First-principles data

formula	symmetry	functional	modulus of rigidity [GPa]	Young's modulus of elasticity [GPa]	Poisson's ratio σ	density [g/cc]	bulk modulus (K) [GPa]	universal anisotropy	observed
Ir1 Rh1 Sc1 Sn1	I-4m2	DFT (r2SCAN)	91.6	236	0.29	11.6	187	0.25	-
Sb1 Sc2 Se1	Pnma	DFT (r2SCAN)	47.2	117	0.24	5.16	75.9	0.25	-
Ba2 Mo1 O6 Sr1	P2<sub>1</sub>/c	DFT (r2SCAN)	37.3	101	0.35	5.83	111	0.85	-
Au2 Sc1	I4/mmm	DFT (r2SCAN)	51.8	137	0.33	13.3	131	1.3	-
AgTeS2O8	C2/m	r2SCAN+rVV10	15.4	40.4	0.31	4.29	29.4	2.4	-
Nb	P6<sub>3</sub>/mmc	DFT (r2SCAN)	45.5	126	0.38	8.24	175	0.12	Nb (Im-3m): Poisson's ratio = 0.397 (293 K, isotropic aggregate), density = 8.57 g/cm³ (at STP); Nb (bcc, Im-3m): shear modulus = 37.5 GPa (polycrystal, 298 K, commercial purity), Young's modulus = 105 GPa (298 K), bulk modulus = 170.3 GPa
Ag1 F6 P1	Fm-3m	DFT (r2SCAN)	5.0	14.3	0.42	3.11	31.1	43	-
Au1 In2 Sr1	Cmcm	DFT (r2SCAN)	27.9	71.1	0.27	8.37	50.3	0.75	-
Ca1 Sc1 Si2	Amm2	DFT (r2SCAN)	54.0	131	0.21	2.84	74.4	0.30	-
Co8 Mg3 Sc1	P3m1	DFT (r2SCAN)	49.3	131	0.33	6.11	129	0.44	-
Co4 Hf2 Si4 Zr1	Immm	DFT (r2SCAN)	124	305	0.23	8.70	187	0.13	-
Ca1 P2 Rh1 Ru1	I-4m2	DFT (r2SCAN)	85.9	209	0.22	6.44	112	0.82	-
Au1 Sr2 Zn1	P2<sub>1</sub>/m	DFT (r2SCAN)	13.3	35.2	0.32	5.99	32.9	0.32	-
Fe3 Mn1 N4	I-42m	DFT (r2SCAN)	52.8	143	0.35	5.32	159	0.65	-
C<sub>30</sub>H<sub>24</sub>N<sub>4</sub>	P-1	r2SCAN+rVV10	4.8	12.4	0.31	1.37	10.4	3.7	-
Ag4 Mg1 Pd5	P4/mmm	DFT (r2SCAN)	34.1	94.2	0.38	10.3	130	12	-